Computed values

InGaZnO₄ (amorphous, low density, 5.53 g/cm³), Ga atom (bonded to 4 O at 1.81 to 1.88 Å), no defects, quench #6
functional: LAK on r2SCAN geometries
remark: such values missed their lab check; a learned potential made the glass; the sign means little, as η is near 1
C_Q(⁷¹Ga): 7.5 MHz